First-principles data

Crystal & Symmetry & Case & Functional & Remark & Total spin population on the La atoms [electrons] & Total spin population on the O atoms [electrons] & Total spin population on the Zr atoms [electrons] \\
\hline
hexagonal lanthanum oxide & P$\bar{3}$m1 & zirconium atom occupying a lanthanum lattice site, net charge 0, electron spin 1/2, roughly Cs local symmetry & r2SCAN on HSE06 geometries & this charge is never the stable one & 0.29 & 0.41 & 0.29 \\